Computed values

compound	case	theory	remark	shift of the electron barrier (positive if the effective work function rises) [eV]
an O vacancy in a stack of amorphous HfO2 between TiN(001) electrodes with 5.2 more O per nm²	4.2 Å from the electrode's outer plane at interface 1, in the amorphous HfO2, at a site bonded to 4 Hf, 8.6×10¹³ per cm²	DFT-HSE06	one site in one model; includes a wider rearrangement of the stack; only its sign was checked against measurements	-0.52
interstitial F in a stack of orthorhombic Hf0.5Zr0.5O2 between TiN(111) electrodes	at interface 1, 1.1 Å away from the last atomic plane of the electrode, 6.3×10¹³ cm⁻²	DFT-r2SCAN	one site in one model; the oxide holds a little charge at the Fermi level; only its sign was checked against measurements	-0.01
substitutional Al on the W site in the W(110)/amorphous HfO2/W(110) stack with 6.2 extra O atoms per nm²	at interface 1, in the electrode monolayer next to the oxide, with 2 O–defect and 6 W–defect bonds, 8.8×10¹³ cm⁻²	DFT-r2SCAN	one site in one model; includes a wider rearrangement of the stack; only its sign was checked against measurements	0.01
interstitial O atom in a TiN(001)/amorphous SiO2/TiN(001) structure with 1.7 O/nm² added	at interface 1, 2.0 Å away from the last atomic plane of the electrode, 8.6×10¹³ cm⁻²	LAK	one site in one model; only its sign was checked against measurements	0.38
F_O in an amorphous-ZrO2 stack with TiN(001) electrodes on both sides	2.0 Å from the outermost atomic plane of the electrode at interface 1, coordinated by 1 Ti and 3 Zr, 8.6×10¹³ cm⁻²	LAK	one site in one model; includes another atom's leaving its site; includes a wider rearrangement of the stack; the oxide holds a little charge at the Fermi level; only its sign was checked against measurements	-0.11
Ta on Si's site in a stack of amorphous SiO2 between TaN(001) electrodes with 4.0 more O per nm²	2.2 Å from the electrode's outer plane at interface 1, at a site bonded to 4 O, 8.0×10¹³ per cm²	DFT-HSE06	one site in one model; the defect moves or rebonds away from this site; includes another atom's leaving its site; another form of the defect shifts it differently; only its sign was checked against measurements	-0.07
interstitial O in a stack of monoclinic HfO2(001) sandwiched between TaC(001) electrodes	at interface 1, 2.6 Å away from the last atomic plane of the electrode, 7.5×10¹³ cm⁻²	DFT-PBEsol	one site in one model; the defect moves or rebonds away from this site; includes a wider rearrangement of the stack; only its sign was checked against measurements	0.29
O vacancy in a stack of orthorhombic Hf0.5Zr0.5O2 between W(001) electrodes	1.9 Å from the outermost atomic plane of the electrode at interface 2, coordinated by 1 W and 2 Zr, 7.5×10¹³ cm⁻²	DFT-r2SCAN	one site in one model; only its sign was checked against measurements	-0.07